First-principles data

DLPNO-CCSD(T)/CBS//B3LYP-D4 plus ωB97M-V/SMD solvation predicts that Si-Si scission by HF$_2$⁻(aq) (Si model cluster: SiH$_2$(SiH$_3$)-SiH$_3$) (4 added explicit waters, c(etchant) = 1 mol/L, along the associative path) (remark: this method missed its lab check; the change with temperature is unreliable) has a lg(k/s⁻¹) per bond from Eyring theory at 80 °C and c(etchant) = 1 mol/L of -6.3.